## rhombohedral Al$_5$N$_2$P$_3$ (R3m), -1.6% uniaxial strain parallel to [11$\bar{2}$0]
HSE06 hybrid DFT results
computed bandgap energy: 0.4 eV